Computed values

1. amorphous sp²-bonded BN, one Cl2 molecule, at one cell's lowest site, centred 2.63 Å from the nearest atom of the undisturbed glass, closest contact Cl to N 2.40 Å: r2SCAN+rVV10 (remark: not checked against measurements; the glass is a bond-switching model; for the intact gas, which may also react with the glass) gas insertion energy E_ins (w.r.t. the free gas, negative for binding) 0.49 eV, zero-point energy (ZPE) contribution to the energy of solution 0.04 eV
2. the gas-phase dissociative ionization e⁻ + SiH(NMe2) → Si(NMe2) + H⁺ + 2 e⁻: r2SCAN-D4//ωB97X-D3(BJ) (remark: not checked against measurements) minimum energy thermochemically required for the reaction at 0 K 16.67 eV
3. pyrrole adsorbed on fluorinated monoclinic HfO2(-111), with 18.3 F per nm², associative (non-dissociative) adsorption at 0.76 nm⁻²: r2SCAN+rVV10 (remark: the surface is metastable, as it has a lower form; a bond of the surface opens) d_min(C_ads-Hf_surf) 3.06 angstrom, min. d(H···F), H-bond with the adsorbed molecule's N-H as the donor 1.96 angstrom, largest change in C-C bond length on adsorption 0.020 angstrom, largest Δr(C–N) upon adsorption -0.015 angstrom
4. antipolar o-HfO₂ (Pbca) with 3.12% Mg cation substitution compensated by 1.56% vacancies on the O sublattice, on a (111) polar-phase template at 0% epitaxial strain, in its own energetically favored orientation, one Hf₃₁MgO₆₃ quasirandom configuration: DFT (PBEsol) (remark: not checked against measurements) energy difference from the polar Pca2_1 film, E − E_film(Pca2_1) -12.4 meV per formula unit
5. amorphous InZnO_x (In/Zn = 1/1), In atom (bonded to 5 O; 3.14 Å from the defect) at an O vacancy holding one H (charge +1; as H on metal; the missing O was bonded to 2 In and 1 Zn; nearest metals In at 2.0 Å, Zn at 2.1 Å, In at 2.2 Å, In at 3.1 Å and Zn at 3.7 Å): r2SCAN meta-GGA (remark: such values missed their lab check, which had only other elements; a learned potential made the glass) ¹¹⁵In nuclear quadrupole coupling constant (C_Q) -236 MHz, EFG tensor asymmetry 0.59
6. rutile TiO₂/SnO₂ (001) superlattice, alternating 5 and 1 cation planes, zero stress: r2SCAN+rVV10 (remark: not checked against measurements; the rutile cell can't hold a distortion that may lower it) relative energy vs. 0.833 rutile TiO₂ + 0.167 rutile SnO₂ 47.0 meV per formula unit
7. zinc blende AlAs, Zr-on-Al substitution, using elemental reference phases for the atomic chemical potentials: rev-vdW-DF2 with HSE06 band edges (remark: not checked against measurements) ΔH_f (E_F = E_VBM + E_g/2) 0.94 eV, defect charge state q (E_F at midgap) 1 e
8. bulk CaO in Fm-3m, etch reaction CaO(s) + 2 H(Me2amd)(g) → Ca(Me2amd)2(g) + H2O(g) (Me2amd = N,N'-dimethylacetamidinate): HSE06-D3(BJ)//r2SCAN+rVV10 (remark: only r2SCAN+rVV10 has a lab check's verdict) net reaction energy per atom removed 2.18 eV
9. single Mn atom on freestanding 1H-WSe₂ monolayer with an Se divacancy formed by removing the top and bottom Se atoms of one column: r2SCAN+rVV10 (remark: not checked against measurements; assumes that the spin changes freely) penetration barrier through the sheet from the landing site 2.77 eV
10. a-In–Ga–Zn–O with cation ratio In:Ga:Zn = 1:1:2, In atom (neighbours O at 2.05, 2.12, 2.16, 2.24, 2.25 and 2.33 Å; nearest metal Zn at 3.01 Å; 4.72 Å from the defect) at an O vacancy holding two H (charge +1; as H2; the missing O was bonded to 2 In and 2 Zn; nearest metals In at 2.1 Å, Zn at 2.3 Å, In at 2.6 Å, Zn at 3.0 Å and Ga at 3.4 Å): LAK on r2SCAN geometries (remark: not checked against measurements; a learned potential made the glass; it may ionize in a larger cell; the isotropic part lacks core polarization; this form is never the stable one in HSE06) ¹¹⁵In hyperfine tensor average (A_xx + A_yy + A_zz)/3 149 MHz, weakest principal hyperfine coupling to the indium-115 nucleus 146 MHz, middle eigenvalue of the In-115 hyperfine matrix (ordered by magnitude) 147 MHz, ¹¹⁵In HFCC (largest-magnitude principal component) 155 MHz
11. Cl-terminated Si(001)-(2×1), reaction P(SiH3)3(g) + Cl* → P(SiH3)2* + SiH3Cl(g) (exchange with a surface group; the two bonds swap partners) at a surface Ge atom next to Si, 2.36 nm² surface cell: RPBE//r2SCAN+rVV10 (remark: not checked against measurements) adsorption energy of the reactant before it reacts (negative values mean binding) 0.22 eV, energy change on going from the separated reactants to the separated products 0.43 eV, pre-desorption reaction energy, from separated reactants to adsorbed products 1.96 eV
12. gas-phase dissociative electron attachment e⁻ + Mo(EtCp)2 → Mo(EtCp)⁻ + EtCp: ωB97M-V//ωB97X-D3(BJ) (remark: not checked against measurements) minimum energy thermochemically required for the reaction at 0 K 4.59 eV
13. the gas-phase dissociation Ir(NMe2)2 → Ir(NMe2) + NMe2: r2SCAN-D4//ωB97X-D3(BJ) (remark: not checked against measurements) BDE(0 K) 3.43 eV
14. amorphous InGaZnO4, O atom (bonded to 2 In, 1 Ga and 1 Zn; 3.54 Å from the defect) at an O vacancy (charge 0; the missing O was bonded to 2 In and 2 Ga; nearest metals In at 1.6 Å, Ga at 2.0 Å, Ga at 2.4 Å, In at 2.6 Å and Zn at 2.9 Å): LAK on r2SCAN geometries (remark: such values missed their lab check; a learned potential made the glass) electric quadrupole coupling constant C_Q of the O-17 nucleus -1.74 MHz
15. atomic Rh overlayer on Si-terminated RhSi(011) in the MnP structure, with axes b < a < c, surface cell area 1.58 nm²: r2SCAN+rVV10//rev-vdW-DF2 (remark: not checked against measurements; lies above a mixture of thinner and denser layers in rev-vdW-DF2) ΔE_f per adsorbate at 2.5 nm^-2 vs. Rh(s), mean 0.56 eV, ΔE_f per adsorbate at 5.1 nm^-2 vs. Rh(s), mean 0.51 eV
16. 2,2,6,6-tetramethyl-3,5-heptanedione (enol) adsorbed on bare Cu2O(111), coverage 0.81 per nm², reacted: split into C11H19O2 (on Cu) and H (on O), 1 O-H bond opened: ωB97M-V//r2SCAN+rVV10 (remark: other products may be lower) reaction energy for chemisorption from the gas, with reaction at the surface (negative = exothermic) -2.40 eV